Simulation summary

At the LDA level, Al1 Ga1 In2 Sb4 (Cm, monoclinic) shows an energy relative to the composition-weighted average of Ga3AlSb4 and In3AlSb4 in their Cm forms of 3.667 meV per atom.